Calculated properties

Si(111) with one F bonded to every outermost Si atom, etch step (*Si)SiF3 + F2(g) → *SiF + SiF4(g) (F2 breaking the last Si-Si back bond; once the site has reacted with 2 F2), 1.15 nm² cell / r2SCAN+rVV10 (remark: not checked against measurements; an adsorbed atom starts beneath the surface; other bonds change too) / reaction energy before product desorption, relative to the separated reactants: -7.29 eV
OH-terminated amorphous Ta₂O₅ (4.7 OH nm⁻²), reaction O-H* + RuCpEt(CO)2 → O-RuEt(CO)2* + CpH (RuCpEt(CO)2 = dicarbonyl(cyclopentadienyl)(ethyl)ruthenium), 1.27 nm² cell / rev-vdW-DF2//r2SCAN+rVV10 (remark: not checked against measurements; one patch of a glass that a learned potential made; the slab has a lower form) / energy change of reaction from isolated reactants to adsorbed products: -0.10 eV / ΔE_rxn (separated reactants → separated products): 0.83 eV / energy cost of desorbing the volatile by-product: 0.94 eV
OH-terminated amorphous TiO₂ (4.1 OH nm⁻²), reaction O-H* + Ru(chd)(CO)3 → O-Ru(CO)3(chd·H)* (Ru(chd)(CO)3 = tricarbonyl(1,3-cyclohexadiene)ruthenium), 1.46 nm² cell / HSE06-D3(BJ)//r2SCAN+rVV10 (remark: not checked against measurements; one patch of a glass that a learned potential made) / energy change of reaction from isolated reactants to adsorbed products: -1.10 eV
OH-terminated amorphous SiO₂ (4.1 OH nm⁻²), reaction O-H* + Mo(PhEt)2 → O-Mo(PhEt)(PhEt·H)* (Mo(PhEt)2 = bis(ethylbenzene)molybdenum) at a full inhibitor layer of trimethoxy(propyl)silane (bound by Si(nPr)(OMe)3 + H* → SiC5H13O2* + CH4O; 2.8 per nm²), less one molecule per cell,, 1.45 nm² cell / r2SCAN+rVV10 (remark: not checked against measurements; a spectator ligand has slipped on or left its metal; one patch of a glass that a learned potential made; the slab has a lower form) / energy change of reaction from isolated reactants to adsorbed products: 0.19 eV
amorphous HfO2 with 6.7 OH per nm², reaction [C4H9S]* + HfCp2Me2 → Me* + [C4H9S]Hf(C5H5)2Me (HfCp2Me2 = bis(cyclopentadienyl)dimethylhafnium) at a full inhibitor layer of butanethiol (bound by BuSH + OH* → C4H9S* + H2O; 3.3 per nm²), 1.19 nm² cell / HSE06-D3(BJ)//r2SCAN+rVV10 (remark: not checked against measurements; one patch of a glass that a learned potential made; the separated products may be too high) / ΔE_rxn (separated reactants → separated products): 0.42 eV
Langmuir–Hinshelwood step cyclo[CCH₂CH₂CH(O)CHCH₂CH₂CH](a) + O(a) → cyclo[CCH(O)CH₂CH₂CCHCH₂CH₂](a) + OH(a) over Rh(211) / optB88-vdW//rev-vdW-DF2 (remark: not checked against measurements) / reaction energy for separately adsorbed reactants and products: -0.32 eV
CH₃C(C)CHC* + O* → CH₂C(C)CHC* + OH* on Ru(0001) / r2SCAN+rVV10//rev-vdW-DF2 (remark: not checked against measurements) / reaction energy for separately adsorbed reactants and products: 0.60 eV
Mo(111) surface reaction step Al(CH₃)₂(s) + MoO₂Cl₂(s) → Al(CH₃)₂Cl(s) + MoO₂Cl(s), with (s) denoting an adsorbed surface species / r2SCAN+rVV10//rev-vdW-DF2 (remark: this method puts whole depositions too far uphill) / reaction energy for separately adsorbed reactants and products: -0.61 eV